Calculated properties

Within r2SCAN, Fe3AlSiGe (Pmma) (2 + 2 superlattice) is found to have a mean nearest-neighbour (NN) distance of germanium for a coordination number of 8 of 2.422 Å.